At the PBEsol level, Ni2Cu3Al3 (C2/m) shows a density of states within about 0.2 eV of the Fermi level of 0.348 states/eV per atom. According to PET-MAD-S 1.6 (machine-learned potential), a sheet of Hg6Si2O7 (-1.2% uniaxial strain along a shortest lattice vector) has an energy relative to the unstrained cell of 0.254 meV/atom and a uniaxial stress, positive in tension of -0.187 N/m.